crystal, system, theory, shortest Ag-Si distance from the solute [Å], shortest Ag-Ti distance from the solute [Å], Bader charge of the Ag solute [e], Voronoi volume of the Ag solute [Å³]
Ag_Si substitutional defect at the (011) twin boundary in C54-type TiSi2, "most stable site, one solute atom per 1.13 nm², with a the shortest axis and c the longest", r2SCAN meta-GGA, 2.38, 2.62, -0.66, 15.2